| Compound | Case | Functional | Remark | Result |
|---|---|---|---|---|
| amorphous SiO2 with 4.1 OH per nm² | reaction [C2H3O2]* + MoCl5 → Cl* + [C2H3O2]MoCl4 at a full inhibitor layer of acetic acid (bound by AcOH + OH* → C2H3O2* + H2O; 3.4 per nm²), 1.45 nm² cell, gas at 10 Pa | transition-state theory on optB88-vdW//r2SCAN+rVV10 | not checked against measurements; one patch of a glass that a learned potential made; the slab has a lower form; with estimated vibrations | Arrhenius activation energy of desorption of the gaseous product (400 °C) 1.06 eV; log10 of the rate constant of desorption of the gaseous product in s⁻¹ (400 °C) 10.5 |
| amorphous Si3N4 with 4.3 NH2 and 4.3 NH per nm² | reaction N-H* + Ru(EtCp)2 → N-Ru(EtCp)* + EtCpH (Ru(EtCp)2 = bis(ethylcyclopentadienyl)ruthenium) at a full inhibitor layer of methanesulfonic acid (bound by MeSO3H + NH2* → CH3SO3* + NH3; 3.4 per nm²), less one molecule per cell,, 1.16 nm² cell, gas at 10 Pa | transition-state theory on rev-vdW-DF2//r2SCAN+rVV10 | not checked against measurements; its edge-sharing tetrahedra may be unusually reactive; one patch of a glass that a learned potential made; the separated products may be too high; the slab has a lower form; with estimated vibrations | Arrhenius activation energy of desorption of the gaseous product (250 °C) 0.99 eV; log10 of the rate constant of desorption of the gaseous product in s⁻¹ (250 °C) 8.8 |
| amorphous HfO2 with 6.7 OH/nm² | reaction Ru(tmm)(CO)3 → Ru(tmm)(CO)2* + CO (Ru(tmm)(CO)3 = tricarbonyl(trimethylenemethane)ruthenium) at a full inhibitor layer of bis(dimethylamino)dimethylsilane (bound by SiMe2(NMe2)2 + H* → SiC4H12N* + C2H7N; 1.7 per nm²), less one molecule per cell,, 1.19 nm² slab cell, gas phase at 10 Pa | transition-state theory on optB88-vdW//r2SCAN+rVV10 | not checked against measurements; one patch of a glass that a learned potential made; with estimated vibrations | Arrhenius activation energy of desorption of the gaseous product (250 °C) 0.48 eV; log10 of the rate constant of desorption of the gaseous product in s⁻¹ (250 °C) 9.2 |